With rev-vdW-DF2, we obtain for Ti2ZrS2Se4 in P3m1 a density of states within about 0.2 eV of the Fermi level of 0.412 states/eV per atom. Calculations on BiSbSe4 in C2/m with r2SCAN+D3(BJ) (remark: doubtful: it relaxed to a cell whose proportions differ from the given one's by over 8%) yield a density of states within about 0.2 eV of the Fermi level of 0.256 states/eV per atom. Calculations on rhombohedral Al₂V₅C₃ in R-3m (+4.5% shear deformation between [1-100] and [11-20]) with HISS yield a density of states within about 0.2 eV of the Fermi level of 0.342 states/eV per atom. Calculations on tetragonal ReNCl in P4/nmm with PBEsol+SOC (remark: doubtful) yield a density of states within about 0.2 eV of the Fermi level of 0.864 states/eV per atom and a largest spin moment on one atom of 0.046 μB.